Simulation summary

Crystal & Case & Method & Remark & Result \\
\hline
substitutional S atom in the top layer of Cu(100) & S shifts off the site during geometry optimization & RPBE on rescaled rev-vdW-DF2 geometries & the same calculation in rev-vdW-DF2 missed its lab check on pure metals & ΔE for host + H$_{2}$S(g) → host with S replacing one Cu + H$_{2}$(g) + Cu(s) -0.70 eV; energy change on moving the impurity to this site from an equivalent site 5.4 Å below the surface -1.76 eV \\
Ru in place of one Al atom 4.7 Å below the Al-terminated θ-CuAl2(001) surface & - & BEEF-vdW on rescaled rev-vdW-DF2 geometries & the same calculation in rev-vdW-DF2 missed its lab check on pure metals & reaction energy ΔE for host + Ru(s) → Ru-substituted host + Al(s) -0.23 eV \\
Mg in place of one Si atom 0.6 Å below the Ni-terminated δ-Ni2Si(100) surface & axes b < a < c & r²SCAN+rVV10 on rescaled rev-vdW-DF2 geometries & the same calculation in rev-vdW-DF2 missed its lab check on pure metals; the clean slab may be magnetic & reaction energy ΔE for host + Mg(s) → Mg-substituted host + Si(s) 1.60 eV \\
O-doped Pd(111) (one substitutional dopant, site 4.5 Å below the surface) & O shifts off the site during geometry optimization & BEEF-vdW on rescaled rev-vdW-DF2 geometries & the same calculation in rev-vdW-DF2 missed its lab check on pure metals & ΔE for host + H$_{2}$O(g) → host with O replacing one Pd + H$_{2}$(g) + Pd(s) 3.31 eV \\
Ta-doped Nb(110) (one substitutional dopant, site 4.6 Å below the surface) & - & rev-vdW-DF2 & this method missed its lab check on pure metals & reaction energy ΔE for host + Ta(s) → Ta-substituted host + Nb(s) -0.02 eV \\
amorphous Ta$_{2}$N with one Ta atom replaced by Mo & mean across local environments, one per site & PBEsol on r²SCAN geometries & not checked against measurements; a learned potential made the glass & E$_{sub}$ (vs. bulk Mo and bulk Ta) 0.67 eV \\
In-doped Mo(100) (one substitutional dopant, site 1.4 Å below the surface) & - & BEEF-vdW on rescaled rev-vdW-DF2 geometries & the same calculation in rev-vdW-DF2 missed its lab check on pure metals & substitution energy of In for Mo (In referenced to gas-phase InH$_{3}$ minus 3/2 H$_{2}$, Mo to solid Mo) -1.29 eV; energy change on moving the impurity to this site from an equivalent site 4.6 Å below the surface -0.72 eV \\
substitutional Si at the Al site 4.3 Å below the Al/Rh-terminated RhAl(110) surface & - & rev-vdW-DF2 & this method missed its lab check on pure metals & reaction energy ΔE for host + Si(s) → Si-substituted host + Al(s) 0.75 eV \\
Al-terminated γ-TiAl(110) with one Ti atom replaced by Ge at a depth of 1.3 Å & indexed on the four-atom unit cell & BEEF-vdW on rescaled rev-vdW-DF2 geometries & the same calculation in rev-vdW-DF2 missed its lab check on pure metals & reaction energy ΔE for host + Ge(s) → Ge-substituted host + Ti(s) -0.13 eV; energy change on moving the impurity to this site from an equivalent site 4.2 Å below the surface -0.36 eV \\
substitutional Cu at the Ru site 4.2 Å below the Ru/Si-terminated (110) surface of CsCl-type RuSi & - & RPBE on rescaled rev-vdW-DF2 geometries & the same calculation in rev-vdW-DF2 missed its lab check on pure metals & reaction energy ΔE for host + Cu(s) → Cu-substituted host + Ru(s) 2.17 eV \\
Ti substituting for one Co atom at a depth of 3.8 Å in Si-terminated CoSi$_{2}$(111) & - & BEEF-vdW on rescaled rev-vdW-DF2 geometries & the same calculation in rev-vdW-DF2 missed its lab check on pure metals; the thin clean slab is slightly more stable with its upper planes slid; metastable, as the impurity lies lower away from the site & E$_{sub}$ (Ti from Ti(s), Co to FM Co(s)) 1.54 eV \\
Si-terminated tetragonal MoSi$_{2}$(112) with one Mo atom 1.1 Å below the surface replaced by Zr & - & RPBE on rescaled rev-vdW-DF2 geometries & the same calculation in rev-vdW-DF2 missed its lab check on pure metals & reaction energy ΔE for host + Zr(s) → Zr-substituted host + Mo(s) 0.30 eV; energy change on moving the impurity to this site from an equivalent site 5.0 Å below the surface -0.88 eV \\
substitutional S on the Rh site 0.8 Å below the Si-terminated (011) surface of MnP-type RhSi & c > a > b cell setting, S does not stay on the site when relaxed & rev-vdW-DF2 & this method missed its lab check on pure metals & ΔE for host + H$_{2}$S(g) → host with S replacing one Rh + H$_{2}$(g) + Rh(s) 1.14 eV; energy change on moving the impurity to this site from an equivalent site 3.3 Å below the surface -1.45 eV \\
N in place of one Ni atom 0.7 Å below the Si-terminated NiSi2(111) surface & N relaxes off the site & rev-vdW-DF2 & this method missed its lab check on pure metals & energy to replace one nickel atom with nitrogen, referred to gaseous NH$_{3}$ less 3/2 H$_{2}$ and to ferromagnetic solid nickel 2.61 eV \\
Ta-doped Ir(111) (one substitutional dopant, site 4.4 Å below the surface) & - & r²SCAN+rVV10 on rescaled rev-vdW-DF2 geometries & the same calculation in rev-vdW-DF2 missed its lab check on pure metals & reaction energy ΔE for host + Ta(s) → Ta-substituted host + Ir(s) -2.39 eV \\
single S impurity on a subsurface Ni site 1.7 Å deep in ferromagnetic Ni(100) & S shifts off the site during geometry optimization & RPBE on rescaled rev-vdW-DF2 geometries & the same calculation in rev-vdW-DF2 missed its lab check on pure metals; metastable, as the impurity lies over 1 eV lower away from the site & substitution energy E$_{sub}$ with μ_S = E(H$_{2}$S) − E(H$_{2}$) in the gas phase and μ_Ni from FM bulk Ni 0.56 eV; energy change on moving the impurity to this site from an equivalent site 5.2 Å below the surface -0.34 eV \\